Calculated properties

DFT-r2SCAN predicts that the recoil ejection of WO from the surface of O/W(110) (2×1), θ = 0.5 ML, threefold-hollow adsorption (kick along the outward normal to the group WO as a whole with ligands that it shared with its neighbours, which has 10 W-W and 2 O-W bonds to the surface and whose W lies 1.20 Å below the highest atom, 1.13 nm² cell at 0 K) has a ⟨d(W-W)⟩ to the surface before the kick of 2.89 Å, an average O-W bond length to the surface before the kick of 2.05 Å, an intragroup W-O bond length before the kick of 2.05 Å, a group Bader charge q_Bader before recoil of -0.69 e, a Bader partial charge on the recoil tungsten atom before it is kicked of 0.35 e and an average net atomic charge (Bader) per W atom bonded to it before the recoil is applied of 0.32 e.